{"compound": "YMg5Pt2", "space_group": "Immm", "method": "r²SCAN", "real dielectric function ε_1(633 nm)": -14, "absorptive part ε_2 of the complex permittivity for 633 nm light": 14}
{"compound": "AcFePH", "space_group": "P4/nmm", "method": "r²SCAN", "real dielectric function ε_1(633 nm)": 6.6, "absorptive part ε_2 of the complex permittivity for 633 nm light": 12}